DFT results

Calculations on Mn$_2$CoNi$_3$Au$_2$N (Fmm2) with DFT-LDA (remark: doubtful: it includes the strain energy of another functional's geometry) yield a ΔH$_f$ of -0.05 eV/atom. Calculations on KAs$_2$ (C2/m) with r2SCAN+D3(BJ)-ATM (remark: doubtful: it includes the strain energy of another functional's geometry) yield a ΔH$_f$ of -0.46 eV/atom. Experimentally, KAs2 (phase not stated) has a formation enthalpy of -127.2 kJ/mol, or -0.4394 eV/atom (298 K). Calculations on an atomically thin sheet of PtSnV$_2$Se$_8$ (C2/m) (1 ML) with HSE06+D3(BJ) (remark: doubtful: it includes the strain energy of another functional's geometry) yield a ΔH$_f$ of -0.39 eV/atom. With HSE, we obtain for Yb$_2$CoNi$_3$Si$_4$ (C222) (remark: doubtful: it includes the strain energy of another functional's geometry) a ΔH$_f$ of -0.62 eV/atom. With r2SCAN+D3(BJ)-ATM, we obtain for an atomically thin sheet of TaTe$_5$ (Cmcm) (1 ML) (remark: doubtful: it includes the strain energy of another functional's geometry) a ΔH$_f$ of -0.11 eV/atom. Calculations on Sc6Te2Se (C2/m) with r²SCAN yield a ΔH$_f$ of -1.02 eV/atom. With DFT-LDA, we obtain for Ag$_5$Se$_2$S (Imm2) (remark: doubtful: it includes the strain energy of another functional's geometry) a ΔH$_f$ of 0.01 eV/atom. Calculations on Mg3BeCd2Se6 (P1) with GGA-PBEsol yield a ΔH$_f$ of -0.91 eV/atom. With BEEF-vdW, we obtain for Y$_4$Hf$_2$As$_3$P$_3$ (Cm) a ΔH$_f$ of -1.41 eV/atom. With r²SCAN, we obtain for Fe$_3$GaAl$_2$ (P4/mmm) (remark: doubtful: it includes the strain energy of another functional's geometry) a ΔH$_f$ of -0.06 eV/atom. With HSE, we obtain for Ga$_4$Al$_2$N$_3$AsP$_2$ (R3) (remark: doubtful: it includes the strain energy of another functional's geometry) a ΔH$_f$ of -0.41 eV/atom. Calculations on RbTl$_2$ClBr$_2$ (Cm) with GGA-PBEsol yield a ΔH$_f$ of -1.24 eV/atom. Calculations on half-Heusler HfRuSb with GGA-PBEsol yield a ΔH$_f$ of -0.51 eV/atom. Calculations on Ba$_5$BiSbO$_2$ (Cm) with GGA-PBEsol yield a ΔH$_f$ of -1.72 eV/atom. With DFT-LDA, we obtain for Pt6Zn8Al (R-3) (remark: doubtful: it includes the strain energy of another functional's geometry) a ΔH$_f$ of -0.37 eV/atom. With GGA-PBEsol, we obtain for HfMoSi (Pnma) a ΔH$_f$ of -0.75 eV/atom. With SevenNet-0 (machine-learned potential), we obtain for SrLiCuO$_2$ (P$\bar{4}$m2) a ΔH$_f$ of -1.71 eV/atom. Calculations on Sn4Cd3HgS8 (P-3m1) with r²SCAN yield a ΔH$_f$ of -0.27 eV/atom. Calculations on Al$_2$SeS$_2$ (Cc) with HSE yield a ΔH$_f$ of -1.11 eV/atom. Calculations on an atomically thin sheet of SiBiTe$_3$ (R$\bar{3}$) (1 ML) with MS1 (remark: doubtful: it includes the strain energy of another functional's geometry) yield a ΔH$_f$ of -0.15 eV/atom. With WC, we obtain for BaZn$_2$Al$_2$Ga$_3$ (Cm) (remark: doubtful: it includes the strain energy of another functional's geometry) a ΔH$_f$ of -0.26 eV/atom. Calculations on ordered Ta$_{0.25}$Nb$_{0.75}$Sn$_2$ (P422) with GGA-PBEsol yield a ΔH$_f$ of -0.15 eV/atom. Calculations on In$_2$Al$_6$As$_6$BiSb (Cm) with GGA-PBEsol yield a ΔH$_f$ of -0.22 eV/atom. Calculations on Na2SrO2 (P-3m1) with r2SCAN+D3(BJ)-ATM yield a ΔH$_f$ of -2.05 eV/atom.